Simulation summary

compound	space group	system	functional	remark	result
orthorhombic iron ditelluride	-	(001) facet, d<sub>slab</sub> = 9.7 Å	DFT-PBE	doubtful	mean nearest-neighbour (NN) spacing 2.469 Å; slab thickness d between the centres of the outermost atoms 7.878 Å; minimum nearest-neighbour distance 2.404 Å
In8Al4P10SbAs	Cm	-	revPBE	doubtful: it includes the strain energy of another functional's geometry	ΔE<sub>f</sub> -0.32 eV per atom
AlGa<sub>3</sub>In<sub>4</sub>N<sub>8</sub>	Cm	neutral indium vacancy (site 1 of 4), supercell size: 32 atoms	DFT (LDA)	-	total spin moment per cell 2.961 μ_B; highest spin magnetic moment among all atomic sites 0.724 μ_B
CsInO2	P63/mmc	(11-20) surface, 3.4 Å film	DFT-PBEsol	-	E<sub>surf</sub> 0.25 J m⁻²